DFT results

HSE06 gives N replacing O near the interface of an amorphous HfO2 layer on amorphous InGaZn4O7 (distance to interface 2 = 0.8 Å, in a-InGaZn4O7, nearest neighbors 1 × Hf, 1 × In, 2 × Zn) (remark: one site in one model) a net spin moment (charge state +3) of 0.00 μB, a length of the N atom's shortest bond, to O (charge state +3) of 1.412 Å and an intrinsic atomic orbital (IAO) charge of the N atom (charge state +3) of -0.25 e.
HSE06 predicts that an As monovacancy near the interface of Al2O3-capped, Ga-terminated GaAs(001) (7.6 Å into the GaAs from interface 1, the upper cation-terminated (001) face of GaAs against Al2O3, site bonded to 4 Ga) (remark: one site in one model) has a net spin moment (charge state +2) of 1 μB, a shortest distance across the vacancy, Ga-Ga (charge state +2) of 4.21 Å and a largest Hirshfeld spin of one atom, on Ga (charge state +2) of 0.27 μB.
HSE06 predicts that interstitial O near the interface of SiO2 on the polar faces of 4H-SiC (0.7 Å into the amorphous SiO2 from interface 1, the Si face, (0001), of 4H-SiC against SiO2, bonded to 1 C + 1 Si at charge +2, bonded to 1 Si at charge -2) (remark: one site in one model) has a net spin moment (charge state +1) of 1 μB, a length of the O atom's shortest bond, to C (charge state +1) of 1.367 Å, an intrinsic atomic orbital (IAO) charge of the O atom (charge state +1) of -0.54 e and a largest Hirshfeld spin of one atom, on C (charge state +1) of 0.52 μB.
HSE06 predicts that interstitial H near the Al2O3–InAs(001) interface (In-terminated InAs) (7.1 Å into the InAs from interface 1, the upper cation-terminated (001) face of InAs against Al2O3, bonded to 1 As at charge +1, bonded to 1 In at charge -1) (remark: one site in one model) has a net spin moment (charge state 0) of 1 μB, a length of the H atom's shortest bond, to As (charge state 0) of 1.562 Å, an intrinsic atomic orbital (IAO) charge of the H atom (charge state 0) of -0.02 e and a largest Hirshfeld spin of one atom, on In (charge state 0) of 0.27 μB.
HSE06 predicts that V_As near the Al2O3/In0.5Ga0.5As(110) interface (interface 2 (Al2O3 at the lower (110) face of In0.5Ga0.5As), 9.1 Å into In0.5Ga0.5As, bonded to 2 Ga + 2 In) (remark: one site in one model) has a net spin moment (charge state +3) of 0.00 μB and a shortest distance across the vacancy, Ga-In (charge state +3) of 5.06 Å.
HSE06 predicts that an interstitial H atom close to the interface between Al2O3 and 4H-SiC(0001) (2.4 Å inside the a-Al2O3 layer from interface 2, the (000-1) C face of 4H-SiC, 1 O bonding in the +1 charge state, 2 Al in the -1 charge state) (remark: one site in one model; its depth differs with its charge) has a net spin moment (charge state +1) of 0.00 μB, a length of the H atom's shortest bond, to O (charge state +1) of 0.992 Å and an intrinsic atomic orbital (IAO) charge of the H atom (charge state +1) of 0.36 e.
HSE06 predicts that an Al vacancy in the near-interface region of Si3N4 on polar-face Al0.25Ga0.75N (depth 5.8 Å into Al0.25Ga0.75N from interface 1 (metal-face Al0.25Ga0.75N(0001)/Si3N4 interface), bonded to 4 N) (remark: one site in one model) has a net spin moment (charge state -2) of 1 μB, a shortest distance across the vacancy, N-N (charge state -2) of 3.55 Å and a largest Hirshfeld spin of one atom, on N (charge state -2) of 0.73 μB.
HSE06 gives a Ga DB (3 N back-bonds) with Mg on the Ga site, Si3N4 on polar GaN, near-interface (interface 1 (Si3N4 on Ga-polar GaN(0001)), 0.6 Å into the GaN) (remark: one site in one model) a net spin moment (charge state 0) of 0.00 μB, a length of the Mg atom's shortest bond, to N (charge state 0) of 1.977 Å and an intrinsic atomic orbital (IAO) charge of the Mg atom (charge state 0) of 1.63 e.
HSE06 gives an undercoordinated In with one dangling bond, two bonds to P and one to O near the interface of HfO2-capped, In-terminated InP(001) (in InP, 1.0 Å from the lower cation-terminated InP(001)/HfO2 interface (no. 2)) (remark: one site in one model; the carrier is trapped on other atoms nearby) a net spin moment (charge state -1) of 0.00 μB, a length of the In atom's shortest bond, to O (charge state -1) of 2.110 Å and an intrinsic atomic orbital (IAO) charge of the In atom (charge state -1) of 0.74 e.
HSE06+D3(BJ) gives S_O near the interface of monolayer WS2 capped with amorphous HfO2 (d = 0.7 Å from interface 1 into a-HfO2, local coordination 2 × Hf) (remark: one site in one model) a net spin moment (charge state 0) of 0.00 μB, a length of the S atom's shortest bond, to Hf (charge state 0) of 2.472 Å and an intrinsic atomic orbital (IAO) charge of the S atom (charge state 0) of -0.58 e.
HSE06 gives a Si dangling bond (backed by three Si, a centre of the Pb family) with added OH near the interface of model 3 of the SiO2/Si(001) interface (0.9 Å on the silicon side of interface no. 1) (remark: one site in one model; the passivant also bonds to other atoms; its rebonding leaves an atom further out short of a bond; its depth differs with its charge) a net spin moment (charge state +1) of 1 μB and a largest Hirshfeld spin of one atom, on Si (charge state +1) of 0.55 μB.
HSE06 predicts that interstitial O near the interface of SiO2 on the polar faces of GaN (6.2 Å into the amorphous SiO2 from interface 1, the Ga face, (0001), of GaN against SiO2, bonded to 1 O + 1 Si at charge +1, bonded to 1 Ga + 1 Si at charge -2) (remark: one site in one model; its depth differs with its charge) has a net spin moment (charge state -1) of 1 μB, a length of the O atom's shortest bond, to Si (charge state -1) of 1.666 Å, an intrinsic atomic orbital (IAO) charge of the O atom (charge state -1) of -0.73 e and a largest Hirshfeld spin of one atom, on O (charge state -1) of 0.64 μB.